DFT results

| Compound | Symmetry | Case | Functional | Remark | E_f [eV] |
|---|---|---|---|---|---|
| TaW2VS8 | P3m1, #156 | neutral interstitial O atom, relative to the pure elements, supercell of 36 atoms | rVV10 | - | 0.3 |
| Ge | P4_2/mnm, #136 | neutral single vacancy (site 2 of 2), relative to the pure elements, supercell of 48 atoms | PBEsol | doubtful | 2.8 |
| Pt2SnSb3 | Pm | neutral Pt vacancy (next to 4 Sb and 2 Sn), 24-atom cell, from the pure elements | HSE06 | doubtful: it includes the strain energy of another functional's geometry | 3.5 |
| GaIrY2 | P4/mmm, #123 | neutral interstitial N atom, relative to the pure elements, supercell of 32 atoms | PBEsol | - | -1.9 |
| Bi4Ba3O12 | Im-3, #204 | neutral vacancy on the O sublattice, relative to the pure elements, supercell of 38 atoms | r2SCAN | doubtful: it includes the strain energy of another functional's geometry | 1.3 |
| Sr2ZnAsBi | P2_1/m, #11 | neutral antisite Zn on the Sr sublattice (3-fold site), relative to the pure elements, supercell of 30 atoms | PBEsol | doubtful: it relaxed to a cell whose proportions differ from the given one's by over 8% | 2.4 |
| NbVW2 | F-43m | neutral V vacancy, 32-atom cell, from the pure elements | HSE06 | doubtful: it includes the strain energy of another functional's geometry | 3.6 |
| In7NP3As3 | Imm2, #44 | neutral P interstitial, relative to the pure elements, supercell of 28 atoms | PBEsol | - | 2.5 |
| CsCaP | P4/nmm | neutral P interstitial, 48-atom cell, from the pure elements | r2SCAN+D3(BJ) | doubtful: it includes the strain energy of another functional's geometry | 0.5 |
| ZnHgSe2 | P-4m2, #115 | neutral antisite Hg on the Se sublattice, relative to the pure elements, supercell of 32 atoms | PBEsol | - | 2.2 |
| Au2Ba4AsP | P2/m, #10 | neutral vacancy on the As sublattice, relative to the pure elements, supercell of 32 atoms | PBEsol | - | 2.0 |
| Na2GeHfSe4 | P2/m | neutral Hf-on-Na antisite (site 1 of 2), 32-atom cell, from the pure elements | r2SCAN | - | 1.8 |
| Pb3Zr5P | P6_3/mcm, #193 | neutral vacancy on the Zr sublattice (8-fold site), relative to the pure elements, supercell of 36 atoms | BEEF-vdW | doubtful: it includes the strain energy of another functional's geometry | 1.7 |
| La5Pd5Zn2 | C2/m | neutral Pd-on-Zn antisite, 36-atom cell, from the pure elements | r2SCAN | - | -0.7 |
| W2ZrO8 | Pmn2_1, #31 | neutral antisite W on the Zr sublattice, relative to the pure elements, supercell of 44 atoms | r2SCAN | - | 5.9 |
| Sc4BiSe3 | Pmmm | neutral Bi-on-Sc antisite (site 3 of 3), 32-atom cell, from the pure elements | r2SCAN | - | 4.3 |
| HfZr5C5 | P-1 | neutral N interstitial, 33-atom cell, from the pure elements | PBEsol | - | -4.5 |
| Sn2Au3Sr | P-1, #2 | neutral vacancy on the Sn sublattice (8-fold site), relative to the pure elements, supercell of 24 atoms | HSE06 | doubtful: it includes the strain energy of another functional's geometry | 1.3 |
| LaRhPd2Al4 | R-3m | neutral La vacancy, 32-atom cell, from the pure elements | PBEsol | - | 3.4 |
| HfTi3VN5 | Cm | neutral Ti vacancy (site 2 of 3), 30-atom cell, from the pure elements | r2SCAN | doubtful: the cells may be in different spin or electronic states, so their differences needn't come from the stated change | 2.0 |
| In8CuAg3 | P422, #89 | neutral vacancy on the In sublattice, relative to the pure elements, supercell of 24 atoms | PBEsol | - | 0.9 |
| Ti4ZrHfN6 | P3m1, #156 | neutral vacancy on the N sublattice (site 2 of 6), relative to the pure elements, supercell of 48 atoms | r2SCAN | doubtful | 3.3 |
| Ti3SiO8 | Pm, #6 | neutral vacancy on the O sublattice (site 5 of 8), relative to the pure elements, supercell of 24 atoms | MACE-MPA-0 (machine-learned potential) | - | 5.1 |
| Pt7Cu2 | P-31m | neutral B interstitial, 27-atom cell, Pt-rich | r2SCAN | - | -0.1 |
| Zn3Mg4 | R-3, #148 | neutral interstitial B atom, Zn-rich case, periodic cell with 28 atoms | HSE06 | doubtful: it includes the strain energy of another functional's geometry | 2.0 |
| In5ZnTe8 | C2, #5 | neutral interstitial F atom, relative to the pure elements, supercell of 28 atoms | r2SCAN+D3(BJ) | doubtful: it includes the strain energy of another functional's geometry | -4.2 |
| GeSi4C5 | C2, #5 | neutral interstitial Li atom, relative to the pure elements, supercell of 40 atoms | rev-vdW-DF2 | doubtful: it includes the strain energy of another functional's geometry | 2.1 |
| PtCoSi | F-43m, #216 | neutral antisite Si on the Pt sublattice, relative to the pure elements, supercell of 24 atoms | MS-B86bl | - | 1.6 |
| TaSnSSe3 | P3m1 | neutral Sn-on-S antisite, 24-atom cell, from the pure elements | HSE06+D3(BJ) | doubtful: it includes the strain energy of another functional's geometry | 2.1 |
| Ga3As2Sb | P-4m2, #115 | neutral vacancy on the Ga sublattice (site 2 of 3), relative to the pure elements, supercell of 24 atoms | PBEsol | - | 2.3 |
| Zn9Cu3Mg | P-1, #2 | neutral antisite Mg on the Zn sublattice (14-fold site), relative to the pure elements, supercell of 26 atoms | r2SCAN | - | -0.1 |
| Hg3Cd4S6Se | R3m, #160 | neutral antisite Se on the S sublattice (site 1 of 6), relative to the pure elements, supercell of 42 atoms | LDA | doubtful: it includes the strain energy of another functional's geometry | 0.2 |